Computed values

Lu2Se (space group P63/mmc) by r2SCAN -> work of adhesion Wad on Mg(0001) (r2SCAN) 1.51 J m-2, specific interfacial energy in contact with magnesium (0001) using the r2SCAN functional 0.31 J m-2, r2SCAN wetting ratio with Mg(0001) 1.24
HoRh(110)/AgCd2GaS4(100) stack, coincidence cell 2 by r²SCAN+rVV10 -> minimum interfacial distance 2.36 angstrom, interface dipole -0.565 eV
hexagonal calcium zinc oxysulfide (space group P63mc) by HSE06 -> electron Fermi-surface complexity factor calculated with the HSE06 hybrid functional 1, smallest principal electron effective mass (HSE06) 0.26 m0, HSE06 conduction-band effective mass in the heavy-mass direction 0.36 m0, min[E_CB2(k) − E_CB1(k)] for k near the CBM (HSE06) 0.64 eV, assured HSE06 conduction-band complexity factor 1, assured HSE06 electron DOS effective mass 0.28 m0
film of CaCd2As2(10-11) on Mg3NF3(100) by r²SCAN+rVV10 with HSE06 band edges -> valence-band edge of the film above that of the substrate 2.75 eV, conduction-band edge of the film above that of the substrate -1.83 eV
Fd-3m TiW(100) [bcc (100)] on P3121 Te(10-10) by r²SCAN+rVV10 -> minimum interfacial distance 2.72 angstrom, interface dipole -0.689 eV
MgTi2O5(001)/cubic GeTe(111) stack by r²SCAN+rVV10 -> work of separation per unit area 0.554 J m-2, minimum interfacial distance 1.92 angstrom, interface dipole -1.88 eV
ScAl3(110)/CoCr2O4(110) stack, coincidence cell 2 by r²SCAN+rVV10 (remark: this method failed a lab check: work of separation) -> work of separation per unit area 2.37 J m-2
film of ZnGa2Te4(001) on Si(100), coincidence cell 2 by r²SCAN+rVV10 with HSE06 band edges -> valence-band edge of the film above that of the substrate -0.336 eV, conduction-band edge of the film above that of the substrate 0.0876 eV
R-3m Y2C(10-14) on P21 HfZrO4(001) [ferroelectric hafnia (100)] by r²SCAN+rVV10 (remark: this method failed a lab check: work of separation) -> work of separation per unit area 2.31 J m-2
rhombohedral ZnInAsTe (space group R3m) by HSE06 -> calculated E_gap 0.94 eV
monolayer MoTeSe stacked on monolayer PdSe2 by r²SCAN+rVV10 -> interlayer binding energy 16.4 meV Å⁻², d_interlayer 3.29 angstrom, interface dipole -0.0154 eV
Pm-3m Na3OCl(110) on I-42d CuGaS2(110) by r²SCAN+rVV10 -> work of separation per unit area 0.870 J m-2, minimum interfacial distance 1.78 angstrom, interface dipole -2.59 eV